Calculated properties

Calculations on a Zn atom (bonded to 4 O; 2.62 Å from the defect) at an O vacancy holding one H (charge +1; as H on metal; the missing O was bonded to 2 Ga and 1 Zn; nearest metals Ga at 1.8 Å, Ga at 1.9 Å, Zn at 2.6 Å, Zn at 3.0 Å and Zn at 3.2 Å) in underdense amorphous InGaZnO4 of density 5.24 g/cm³ with r²SCAN (remark: not checked against measurements; a learned potential made the glass; without the cell's charged background, about 0.2 eV higher per unit of positive charge; with the core hole its sign may differ) yield a Zn 1s binding energy shift without final-state effects, relative to the Zn average in the defect-free film of 0.27 eV and an initial-state Zn 1s core-level binding energy shift relative to the same atom in the defect-free structure of 0.54 eV.

With PBEsol at r2SCAN's lattice, we obtain for a defect pair of carbon at the aluminum position and hydrogen in an interstitial position in α-alumina (charge +2, C1 symmetry, local vibrational mode: the highest of 6, mainly a stretch of O-H) (remark: may depend on the cell's size and k-points; rough, as the stretch pulls hard on its neighbours) a harm. freq. of 2534 cm^-1.

With PBE0-D3(BJ)/SMD//B3LYP-D4 with 12 explicit outer waters, we obtain for the ionization of [Ru(H2O)6]²⁺ in water to H⁺ and the conjugate base [Ru(OH)(H2O)5]⁺ (remark: the same calculation in ωB97M-V/SMD missed its lab check; the method's mean absolute error on like measurements is 2.2 log units; a structure keeps a stray imaginary mode) a dissociation constant (pKa, 25 °C) of 6.8.

With r²SCAN, we obtain for Mo on the Co site at the Σ11 (113)[1-10] symmetric tilt grain boundary in fluorite CoSi2 (substituted for the most compressed Co atom, one solute atom per 0.94 nm² of grain boundary) (remark: not checked against measurements; the solute relaxes over 1 Å off that site) a solute binding energy relative to a substitutional site in bulk CoSi2, negative if bound of -0.17 eV.

Calculations on magnesium iridium zinc boride (Mg2Ir5ZnB2) in P4/mbm (DFT-r2SCAN optimised crystal structure) with r2SCAN + Boltzmann transport with a constant mean free path (remark: this method missed its lab check; so anisotropic that a polycrystal's value can lie far from the mean) yield an apparent carrier density 1/(e·abs(⟨RH⟩)) at 295 K of 5.93 ×10²² cm⁻³ and a Hall mobility per nm of mean free path at 295 K of 0.840 cm²/Vs.

Calculations on an R-type MoS2 homobilayer midway between the AbA BcB and AbA CaC registries (anion sites in capitals, lowest plane first, at a biaxial strain of +2%) with rev-vdW-DF2 (remark: not checked against measurements; sensitive to the choice of valence shells) yield a total energy minus that of the AbA BcB stacking sequence of 17.55 meV per unit cell and a spacing of the atomic planes bounding the van der Waals gap of 3.109 angstrom.

Calculations on a defect pair of an oxygen interstitial and an oxygen interstitial in cubic yttrium oxide in Ia-3 (global-minimum configuration found for each charge state) with DD-r2SCAN (remark: the pair may not be bound; not checked against measurements) yield a (2+/1+) charge transition level above the VBM of 1.02 eV, a pressure coefficient of the (+2/+1) charge transition level with respect to the valence band edge of -13 meV/GPa and a pressure coefficient of the energy separation from the (+2/+1) level up to the CBM of 42 meV/GPa.

With RPBE//rev-vdW-DF2, we obtain for the CH3 adsorbate layer on the Si termination of hexagonal MoSi2(10-11) (cell cross-section 1.07 nm^2) (remark: not checked against measurements; the surface itself rearranges) a mean adsorption energy per adsorbate at 8.4 per nm² (negative values mean binding) of -1.68 eV, a mean adsorption energy per adsorbate at 9.4 per nm² (negative values mean binding) of -1.54 eV and a mean adsorption energy per adsorbate at 11.2 per nm² (negative values mean binding) of -1.29 eV.

With r2SCAN ΔSCF, we obtain for a defect pair of carbon at the oxygen position and hydrogen in an interstitial position in baddeleyite-type hafnium oxide (charge +1, on the O site with 3 Hf at 2.04 to 2.14 Å, atom: Hf with 6 O at 2.07 to 2.21 Å and 1 C at 2.18 Å, 2.2 Å from the defect) (remark: such values missed their lab check, which had only other elements; the frozen core may make Hf's shifts 10 to 20% too large) a Hf 4f core-level binding energy shift from the defect-free crystal of -0.39 eV, a Hf 4f initial-state CLS vs. defect-free bulk of -0.18 eV and a core-hole screening component of the hafnium 4f XPS chemical shift vs. the defect-free crystal of -0.21 eV.

With RPBE//r2SCAN+rVV10, we obtain for the etch step (*Si)SiF3 + HF(g) → *SiH + SiF4(g) (HF breaking the last Si-Si back bond; once the site has reacted with 2 F2) on F-terminated Si0.5Ge0.5(100)-(2×1) surface with one F per dimer atom (site with one Si initially bonded to three F (1.56, 1.59, 1.60 Å) and one Si (2.34 Å), cell area 1.22 nm²) (remark: not checked against measurements; one random arrangement of the alloy) a pre-reaction adsorption energy, negative for a bound state of 0.02 eV and an energy of reaction between the separated reactants and the separated products of -1.99 eV.

With ωB97M(2)//PBE0-D3(BJ), we obtain for the gas-phase reaction SrMe2 → SrMe + Me (remark: not checked against measurements) a DH_298 (bond dissociation enthalpy) of 185.9 kJ/mol.

Calculations on (0001)-oriented wurtzite GaN between shorted (111)-oriented platinum electrodes (monodomain ferroelectric 8 cation layers thick, fcc Pt strained to be commensurate with it, sharp interfaces, layers indexed from the interface where P points into the film) with r2SCAN+rVV10 (remark: not checked against measurements) yield an average cation Bader charge in cation layer 1 of 1.62 e, an average cation Bader charge in cation layer 2 of 1.62 e, an average cation Bader charge in cation layer 3 of 1.62 e, an average cation Bader charge in cation layer 4 of 1.62 e, an average cation Bader charge in cation layer 5 of 1.62 e and an average cation Bader charge in cation layer 6 of 1.62 e.

Calculations on gaseous GeO (name: germanium monoxide) with ωB97M-V//ωB97X-D3(BJ) (remark: not checked against measurements) yield an electron affinity (vertical) of 0.13 eV, an adiabatic electron affinity of 0.21 eV and a vertical detachment energy of the anion of 0.28 eV.

With r2SCAN-D4//ωB97X-D3(BJ), we obtain for the formation of the RuF2(NH2)⁺/F⁻ ion pair in electron collisions with free RuF3(NH2) molecules (remark: not checked against measurements; a ground state's spin is unsure) a thermochemical reaction threshold ΔE(0 K) of 9.24 eV.

With r²SCAN, we obtain for a silver substitutional in α-germanium (net magnetization 1 μB (q = 0), 2 μB (q = -1)) (remark: the spin is unsure; the carrier changes its orbital on the way; depends on the cell's size; from an extrapolated curve; such barriers missed their lab check, and real ones can be far lower) a classical hole capture barrier at charge -1 from the configuration coordinate diagram of 0.24 eV.

With r2SCAN+rVV10, we obtain for Ca-doped SrTiO3 perovskite (4 Ca replacing Sr per 8 f.u.) (one quasi-random cell, (110) film at -2% biaxial strain, space group Pm) (remark: not checked against measurements; for one orientation of the dopants) a maximum atomic displacement of O relative to its ideal position of 0.38 angstrom.